Calculated properties

crystal; space group; method; calculated minimum vertical gap between the valence and conduction bands [eV]; experiment
Cs2Te; Fm-3m; DFT-HSE06; 3.10; Cs2Te (Pnma): band gap 3.3 eV
tetragonal K3Ni2Cl2F5; I4/mmm, #139; DFT-r2SCAN; 3.16; -
monoclinic AcTaO4; P2/c, #13; DFT-HSE06; 5.77; -
monoclinic Sr2P2Se6; P2_1/c, #14; DFT-HSE06; 3.18; -
orthorhombic KNa2VO4; Pmn2_1, #31; DFT-HSE06; 5.78; -
trigonal Hf2N2S; P-3m1, #164; DFT-PBE; 1.98; -
Lu3O4Cl; R-3m; DFT-HSE06; 5.14; -
orthorhombic K2AgTaSe4; Fddd, #70; DFT-HSE06; 2.85; -